Simulation summary

AgIn5 [P-62m]
functional: r2SCAN+SOC
volume: 24.5 Å³/atom

ottemannite Sn2S3 [Pnma], -1.5% biaxial strain in the (001) plane
functional: r2SCAN+rVV10
computed smallest direct gap: 0.990 eV

GaInN4Sc2 [P3m1], uniaxial strain ε = +0.8% along [0001]
functional: r2SCAN meta-GGA
volume: 14.0 Å³/atom

silicon carbide [C2/m], uniaxial strain ε = -1.2% along [100]
functional: GFN1-xTB (tight binding)
energy relative to the unstrained cell: 1.819 meV/atom
uniaxial stress, positive in tension: -4.221 GPa